{"formula": "Ir₂BaB₂", "sg": "#139", "case": "(101) face, 3.7-Å-thick slab", "xc": "PBEsol", "N(E) within ~0.2 eV of EF [states/eV per atom]": 0.503}
{"formula": "Co₂CaSb₂", "sg": "#139", "case": "(100) face, 8.5-Å-thick slab", "xc": "HSE06", "N(E) within ~0.2 eV of EF [states/eV per atom]": 0.146, "spin polarization P close to the Fermi level [%]": 83.15, "largest atomic spin magnetic moment [Bohr magnetons]": 1.808}
{"formula": "AlCo₂Ir", "sg": "#123", "case": "(110) face, 9.2-Å-thick slab", "xc": "r2SCAN+rVV10", "N(E) within ~0.2 eV of EF [states/eV per atom]": 0.582, "spin polarization P close to the Fermi level [%]": -42.19, "largest atomic spin magnetic moment [Bohr magnetons]": 1.832}
{"formula": "CuNiCa₂", "sg": "#160", "xc": "mBEEF", "N(E) within ~0.2 eV of EF [states/eV per atom]": 0.659}
{"formula": "ZrS", "sg": "#129", "case": "(100) face, 8.9-Å-thick slab", "xc": "r²SCAN", "N(E) within ~0.2 eV of EF [states/eV per atom]": 0.617}
{"formula": "Ni₆CoHf₂", "sg": "#12", "xc": "HSE06", "N(E) within ~0.2 eV of EF [states/eV per atom]": 0.342, "spin polarization P close to the Fermi level [%]": -0.72, "largest atomic spin magnetic moment [Bohr magnetons]": 1.897}
{"formula": "Nb5Ru3", "sg": "P4/mmm", "case": "(110) surface, 11.2 Å film", "xc": "r2SCAN+SOC", "N(E) within ~0.2 eV of EF [states/eV per atom]": 0.902}
{"formula": "Cu3Si2", "sg": "R-3m", "xc": "r2SCAN+D4", "N(E) within ~0.2 eV of EF [states/eV per atom]": 0.233}
{"formula": "W₂Ti₂C₃", "sg": "#12", "case": "(110) face, 8.7-Å-thick slab", "xc": "r2SCAN+SOC", "N(E) within ~0.2 eV of EF [states/eV per atom]": 0.471}
{"formula": "LaCa₂N₂", "sg": "#166", "xc": "TASK", "N(E) within ~0.2 eV of EF [states/eV per atom]": 0.127}
{"formula": "GaMn₃", "case": "(101̄0) slab, ~9 Å thick", "xc": "r²SCAN", "remark": "not the ground state", "N(E) within ~0.2 eV of EF [states/eV per atom]": 0.787, "spin polarization P close to the Fermi level [%]": -32.94, "largest atomic spin magnetic moment [Bohr magnetons]": 3.433}
{"formula": "Ti2InN", "sg": "R3m", "case": "(11-20) surface, 7.6 Å film", "xc": "PBEsol", "N(E) within ~0.2 eV of EF [states/eV per atom]": 0.763}
{"formula": "Ni₂PtTi₂", "case": "(100) slab, ~10 Å thick, indexed on the ordered crystal's axes, outermost Ni replaced by Pd", "xc": "PBEsol", "N(E) within ~0.2 eV of EF [states/eV per atom]": 0.685}
{"formula": "AgW₆", "sg": "#12", "case": "(110) face, 8.1-Å-thick slab", "xc": "PBEsol", "N(E) within ~0.2 eV of EF [states/eV per atom]": 0.853}
{"formula": "NbScP", "sg": "#62", "case": "(010) face, 7.1-Å-thick slab", "xc": "r²SCAN", "N(E) within ~0.2 eV of EF [states/eV per atom]": 0.761}
{"formula": "MgSn2", "sg": "C2/m", "case": "(110) surface, 6.1 Å film", "xc": "LDA", "N(E) within ~0.2 eV of EF [states/eV per atom]": 0.325}
{"formula": "CoFeCaC₂", "sg": "#119", "xc": "PBEsol", "N(E) within ~0.2 eV of EF [states/eV per atom]": 0.425}
{"formula": "VMnCsCl₆", "sg": "#149", "case": "(112̄0) face, 12.6-Å-thick slab", "xc": "WC", "N(E) within ~0.2 eV of EF [states/eV per atom]": 0.531, "spin polarization P close to the Fermi level [%]": 100, "largest atomic spin magnetic moment [Bohr magnetons]": 4.599}
{"formula": "VTa₃", "sg": "#225", "xc": "OFR2", "N(E) within ~0.2 eV of EF [states/eV per atom]": 1.531, "Fermi velocity averaged over the Fermi surface [10⁵ m/s]": 4.568}
{"formula": "Pt₂Ta", "sg": "#139", "case": "(001) face, 8.4-Å-thick slab", "xc": "PBEsol", "N(E) within ~0.2 eV of EF [states/eV per atom]": 0.785}
{"formula": "HfTe₂Cl₂", "sg": "#12", "xc": "MS-PBEl", "N(E) within ~0.2 eV of EF [states/eV per atom]": 0.194}
{"formula": "Sr₄S₃", "sg": "#166", "case": "(101̄1) face, 7.3-Å-thick slab", "xc": "rev-vdW-DF2", "remark": "doubtful", "N(E) within ~0.2 eV of EF [states/eV per atom]": 0.507}
{"formula": "PtSr₂I", "sg": "#11", "case": "(100) face, 12.3-Å-thick slab", "xc": "r2SCAN+SOC", "remark": "doubtful", "N(E) within ~0.2 eV of EF [states/eV per atom]": 0.368}
{"formula": "Ni₂CoFe", "sg": "#164", "case": "(112̄0) face, 7.4-Å-thick slab", "xc": "PBEsol", "N(E) within ~0.2 eV of EF [states/eV per atom]": 1.192, "spin polarization P close to the Fermi level [%]": -74.93, "largest atomic spin magnetic moment [Bohr magnetons]": 2.921}
{"formula": "ZnRu₃Si₂", "sg": "#123", "case": "(110) face, 8.2-Å-thick slab", "xc": "MS-PBEl", "N(E) within ~0.2 eV of EF [states/eV per atom]": 0.703}
{"formula": "Nb5In2", "sg": "C2/m", "case": "(100) surface, 9.9 Å film", "xc": "WC", "N(E) within ~0.2 eV of EF [states/eV per atom]": 0.809}
{"formula": "Pt₂Ir₂La₂P₃", "sg": "#119", "case": "(100) face, 8.2-Å-thick slab", "xc": "HISS", "N(E) within ~0.2 eV of EF [states/eV per atom]": 0.349}
{"formula": "Sc₃Si", "sg": "#62", "case": "(110) face, 8.2-Å-thick slab", "xc": "r²SCAN", "N(E) within ~0.2 eV of EF [states/eV per atom]": 1.191}
{"formula": "Bi₂SnHg", "sg": "#225", "case": "(110) face, 8.1-Å-thick slab", "xc": "HSE06", "remark": "doubtful", "N(E) within ~0.2 eV of EF [states/eV per atom]": 0.498}
{"formula": "Ga₄Ca₃Si₂", "sg": "#12", "case": "(110) face, 7.8-Å-thick slab", "xc": "HSE06", "N(E) within ~0.2 eV of EF [states/eV per atom]": 0.383}
{"formula": "GaZn₈Ag₂", "sg": "#12", "case": "(001) face, 12.7-Å-thick slab", "xc": "r2SCAN+rVV10", "N(E) within ~0.2 eV of EF [states/eV per atom]": 0.259}
{"formula": "Al₂GaPdRh₂Hf₃", "sg": "#38", "case": "(010) face, 18.6-Å-thick slab", "xc": "r²SCAN", "N(E) within ~0.2 eV of EF [states/eV per atom]": 0.559}